When the Hf-on-Si substitutional center near the interface of SiO2 with the polar basal planes of 4H-SiC (2.5 Å into the amorphous SiO2 from interface 2, the C face, (000-1), of 4H-SiC against SiO2, at a site bonded to 1 C + 3 O) is calculated with HSE06 hybrid DFT (remark: one site in one model; its rebonding leaves an atom further out short of a bond), the net spin moment, q = -2 is 0.00 μB, the nearest-neighbor distance of the Hf atom, to O, charge state -2 is 1.916 Å and the atomic charge of Hf in the intrinsic atomic orbital basis, charge state -2 is 1.57 e.